First-principles data

Crystal, Symmetry, Functional, Remark, V/N [Å^3/atom]
Ni-Cu-Al compound NiCuAl₂, "R3m, #160", EAM (force field), doubtful: it relaxed to a cell whose proportions differ from the given one's by over 8%, 14.1
Co3Ag, P-6m2, r²SCAN, -, 12.5
Zn₃S₂Te, "P6₃mc, #186", HSE06, -, 22.8
MnFeS₃ (manganese iron sulfide), "P2₁/m, #11", r²SCAN, doubtful, 17.2